First-principles data

crystal  space group  case  theory  density of states N(E) averaged over approximately EF ± 0.2 eV [states/eV per atom]  near-EF spin polarization [%]  highest spin moment of any atom [μB]
Ni5Au3  I4/mmm  -3% biaxial strain in the (110) plane  DFT (LDA)  1.548  -65.33  0.527